formula, case, theory, remark, result
SiF2(CH3)2* → SiF2CH3* + CH3* on Mo(110), -, r²SCAN+rVV10//rev-vdW-DF2, not checked against measurements, reaction energy with each species adsorbed separately -1.16 eV
reaction Ru(chd)(CO)3* → Ru(cyclo[CH2CHCHCHCHCH])(CO)3* + H* on Ru(10-15), "chd: 1,3-cyclohexadiene", optB88-vdW//rev-vdW-DF2, this method puts whole depositions too far uphill, reaction energy with each species adsorbed separately -1.18 eV
"methylated a-SiO2 representing SiOCH, with surface densities of 2.8 nm⁻² for Si-CH3 and 1.4 nm⁻² for OH", "reaction pyrrole → NC4H4* + H* (by N-H scission, opening one of the surface's Si-O bonds), simulation cell cross-section 1.45 nm²", ωB97M-V//r²SCAN+rVV10, not checked against measurements; one patch of a glass that a learned potential made; the slab may have a lower form, "final-state energy with products adsorbed, relative to reactants at infinite separation 1.06 eV"
CNH2(ads) → CNH(ads) + H(ads) on Si-terminated NbSi2(10-12), -, r²SCAN+rVV10//rev-vdW-DF2, not checked against measurements; the surface itself rearranges, reaction energy with each species adsorbed separately -0.54 eV
Ir(CH2CHCH2)* + O* -> Ir(CH2CHCH)* + OH* on Ir (111), -, rev-vdW-DF2, this method puts whole depositions too far uphill, reaction energy with each species adsorbed separately 0.53 eV
reaction Rh(hfac)* + H* → Rh* + Hhfac* on Rh(111), "Hhfac: hexafluoroacetylacetone (enol), hfac: hexafluoroacetylacetonate", rev-vdW-DF2, this method puts whole depositions too far uphill, reaction energy with each species adsorbed separately 0.16 eV
the reaction CH2C(CH)OH* → CH2C(CH)O* + H* on Cu(111), -, optB88-vdW//rev-vdW-DF2, not checked against measurements, reaction energy with each species adsorbed separately 0.39 eV